Calculated properties

FePt3 (space group I4/mmm), +1.5% biaxial strain in the (001) plane
functional: r2SCAN+rVV10
mean in-plane stress, positive in tension: 4.086 GPa

lanthanum arsenate (space group I4$_1$/amd), (001) in-plane biaxial strain of -3%
functional: DFT (r2SCAN)
mean in-plane stress, positive in tension: -6.489 GPa

wurtzite indium nitride (space group P6$_3$mc), (0001) biaxial strain, ε$_∥$ = +2.25%, ε$_⊥$ = 0
functional: DFT (r2SCAN)
mean in-plane stress, positive in tension: 6.745 GPa

FePt2Zn (space group P4/mmm), +2.4% biaxial strain in the (001) plane, other dimensions held
functional: DFT-LDA
mean in-plane stress, positive in tension: 10.84 GPa

intermetallic Ba$_2$ZnAl (space group Imm2), (100) in-plane biaxial strain of -1.5%
functional: N12
mean in-plane stress, positive in tension: -1.091 GPa

intermetallic Ru$_2$CoPt$_4$Cu (space group P4/mmm), (001) in-plane biaxial strain of -0.5%
functional: DFT (PBEsol)
mean in-plane stress, positive in tension: -2.039 GPa

intermetallic IrMn (space group P4/mmm), (001) in-plane biaxial strain of +0.5%
functional: DFT-LDA
mean in-plane stress, positive in tension: 2.638 GPa

Hf5Zn3 (space group P4/mmm), -3% biaxial strain in the (001) plane, other dimensions held
functional: DFT (PBEsol)
mean in-plane stress, positive in tension: -8.654 GPa